Q: What does r2SCAN+rVV10 give for a free-standing (110) film of 8 cation layers cut from monoclinic (P21/c) HfO2 (at +1.5% biaxial strain, bare) (remark: not checked against measurements)?
A: The spacing between cation layers 1 and 2 (counted from the surface, mean of both faces) is 1.214 Å, the spacing between cation layers 2 and 3 (counted from the surface, mean of both faces) is 2.260 Å, the spacing between cation layers 3 and 4 (counted from the surface, mean of both faces) is 1.390 Å and the spacing between cation layers 4 and 5 (counted from the surface, mean of both faces) is 2.165 Å.